DFT results

* O49W18 (P2/m, #10): r²SCAN+U largest site-resolved magnetic moment 0.51 μ_B, spontaneous magnetization 0.00 T, spin polarization ratio at the Fermi energy (absolute value) 0.00 %, min(E_non-FM) − E_FM -9 meV per magnetic atom
* La2GdO3 (Immm): r²SCAN largest site-resolved magnetic moment 6.90 μ_B, spontaneous magnetization 0.00 T, spin polarization ratio at the Fermi energy (absolute value) 0.00 %, min(E_non-FM) − E_FM -13 meV per magnetic atom
* Pt2AlO6 (Pnnm): r²SCAN largest site-resolved magnetic moment 0.14 μ_B, spontaneous magnetization 0.12 T, spin polarization ratio at the Fermi energy (absolute value) 98 %
* Fe12O13 (P-1, #2): r²SCAN+U largest site-resolved magnetic moment 3.90 μ_B, spontaneous magnetization 0.00 T, min(E_non-FM) − E_FM -45 meV per magnetic atom
* As2CaGdPd2 (Pmn21, #31): r²SCAN (remark: the magnetic order is undecided) largest site-resolved magnetic moment 7.05 μ_B, spontaneous magnetization 0.00 T, spin polarization ratio at the Fermi energy (absolute value) 0.00 %, min(E_non-FM) − E_FM -3 meV per magnetic atom
* CFPa (C2/m, #12): rev-vdW-DF2 (remark: the magnetic order is undecided) largest site-resolved magnetic moment 0.11 μ_B, spontaneous magnetization 0.04 T, spin polarization ratio at the Fermi energy (absolute value) 25 %
* Nd4Ni3MnO12 (P-1): r²SCAN+U (remark: 4f moments left out) largest site-resolved magnetic moment 2.73 μ_B, spontaneous magnetization 0.36 T, min(E_non-FM) − E_FM 16 meV per magnetic atom
* La3NiPd (C2/m, #12): r²SCAN+rVV10 (remark: the magnetic order is undecided) largest site-resolved magnetic moment 0.10 μ_B, spontaneous magnetization 0.06 T, spin polarization ratio at the Fermi energy (absolute value) 0.00 %
* sarcopside-type Ni3O8P2: r²SCAN+U (remark: the magnetic order is undecided) largest site-resolved magnetic moment 1.72 μ_B, spontaneous magnetization 0.17 T, min(E_non-FM) − E_FM -5 meV per magnetic atom
* Fe13Ge2 (P-1, #2): r²SCAN largest site-resolved magnetic moment 2.81 μ_B, spontaneous magnetization 2.17 T, spin polarization ratio at the Fermi energy (absolute value) 32 %, min(E_non-FM) − E_FM 77 meV per magnetic atom
* NiO4V (C2/m, #12): r²SCAN (remark: the magnetic order is undecided) largest site-resolved magnetic moment 0.90 μ_B, spontaneous magnetization 0.18 T, min(E_non-FM) − E_FM 1 meV per magnetic atom
* O12OsSm6 (R-3, #148): r²SCAN (remark: 4f moments left out; the magnetic order is undecided) largest site-resolved magnetic moment 0.91 μ_B, spontaneous magnetization 0.08 T, min(E_non-FM) − E_FM 0.0 meV per magnetic atom
* HgTi (P4/mmm, #123): r²SCAN largest site-resolved magnetic moment 1.00 μ_B, spontaneous magnetization 0.00 T, spin polarization ratio at the Fermi energy (absolute value) 0.00 %, min(E_non-FM) − E_FM -6 meV per magnetic atom
* Fe3GeMn2 (I41/amd, #141): r²SCAN largest site-resolved magnetic moment 3.33 μ_B, spontaneous magnetization 2.21 T, spin polarization ratio at the Fermi energy (absolute value) 12 %, min(E_non-FM) − E_FM 58 meV per magnetic atom
* UNiIr2 (P4/mmm): r²SCAN largest site-resolved magnetic moment 0.92 μ_B, spontaneous magnetization 0.07 T, spin polarization ratio at the Fermi energy (absolute value) 82 %
* Fe4RhSi (P4/mmm, #123): r²SCAN largest site-resolved magnetic moment 3.12 μ_B, spontaneous magnetization 0.00 T, spin polarization ratio at the Fermi energy (absolute value) 0.00 %, min(E_non-FM) − E_FM -11 meV per magnetic atom
* BaF4Fe (Cmc21, #36): r²SCAN+U largest site-resolved magnetic moment 3.42 μ_B, spontaneous magnetization 0.00 T, min(E_non-FM) − E_FM -19 meV per magnetic atom; vs lab value: ordered moment 4.2 μB (for Fe)
* NiPb3Sc5 (P63/mcm, #193): r²SCAN largest site-resolved magnetic moment 0.26 μ_B, spontaneous magnetization 0.00 T, spin polarization ratio at the Fermi energy (absolute value) 0.00 %, min(E_non-FM) − E_FM -6 meV per magnetic atom
* K2Mn3S4 (P2/c, #13): r²SCAN largest site-resolved magnetic moment 4.08 μ_B, spontaneous magnetization 0.00 T, min(E_non-FM) − E_FM -310 meV per magnetic atom
* FeSc2Si2 (C2/m, #12): r²SCAN largest site-resolved magnetic moment 1.91 μ_B, spontaneous magnetization 0.00 T, spin polarization ratio at the Fermi energy (absolute value) 0.00 %, min(E_non-FM) − E_FM -70 meV per magnetic atom
* Ag2CuCoO4 (P2/m): r²SCAN+U+rVV10 largest site-resolved magnetic moment 0.94 μ_B, spontaneous magnetization 0.00 T, min(E_non-FM) − E_FM -37 meV per magnetic atom
* As4BaMn4Rb (P4/mmm, #123): r²SCAN largest site-resolved magnetic moment 3.86 μ_B, spontaneous magnetization 0.00 T, spin polarization ratio at the Fermi energy (absolute value) 0.00 %, min(E_non-FM) − E_FM -304 meV per magnetic atom
* Bi4Ni3O16Zn3 (P21/c, #14): r²SCAN+U (remark: the magnetic order is undecided) largest site-resolved magnetic moment 1.66 μ_B, spontaneous magnetization 0.07 T, spin polarization ratio at the Fermi energy (absolute value) 87 %, min(E_non-FM) − E_FM -20 meV per magnetic atom
* Ni7Pt (Fm-3m, #225): r²SCAN largest site-resolved magnetic moment 0.92 μ_B, spontaneous magnetization 0.72 T, spin polarization ratio at the Fermi energy (absolute value) 73 %, min(E_non-FM) − E_FM 65 meV per magnetic atom